Computed values

Formula  Space group  Theory  Remark  Energy relative to the composition-weighted average of BiTaO$_4$ and InTaO$_4$ in their P$\bar{1}$ forms [meV atom⁻¹]
InBiTa$_2$O$_8$  P$\bar{1}$, #2  SevenNet-0 (machine-learned potential)  doubtful: the cell and its end members may not have kept one structure  4.579